First-principles data

Task: estimate the scalar-relativistic ωB97M-V result for an isolated neutral Ar–Ba atom pair (ΔE = E_pair − ΣE_atom, lowest electronic state identified) (remark: not checked against measurements).
Answer: energy relative to the separated atoms at R = 1.2 Å 93.43 eV, energy relative to the separated atoms at R = 1.3 Å 66.41 eV, energy relative to the separated atoms at R = 1.4 Å 48.14 eV, energy relative to the separated atoms at R = 1.5 Å 34.65 eV, energy relative to the separated atoms at R = 1.6 Å 25.02 eV and energy relative to the separated atoms at R = 1.8 Å 13.19 eV